tetragonal Zn₄S₂TeSe in P4̄m2, No. 115 (2 + 2 superlattice) was studied in HSE06@PBE, where its calculated E_g equals 1.8 eV. Within HSE06@PBE, an atomically thin sheet of molybdenum ditelluride is found to have a calculated E_g of 1.5 eV. cubic perovskite MgRbF₃ was studied in HSE06@PBE, where its calculated E_g equals 9.2 eV. An atomically thin sheet of WSeTe was studied in vdW-DF-cx, where its calculated E_g equals 1.3 eV. Within optB88-vdW, tetragonal Co₂NiPtGe₂Si₂ in P4mm, No. 99 (2 + 2 superlattice) is found to have a calculated E_g of 0.0 eV. Within DFT (PBEsol), hexagonal Mg₂ZnCuO₄ in P6̄m2, No. 187 (1 + 1 superlattice) is found to have a calculated E_g of 0.0 eV. Within PBE+D3(BJ), an atomically thin sheet of indium monosulfide (two layers, turned 180°, S over In) is found to have a calculated E_g of 1.4 eV. tetragonal Rb₂NaAuO in P4/mmm, No. 123 was studied in SCAN, where its calculated E_g equals 0.8 eV.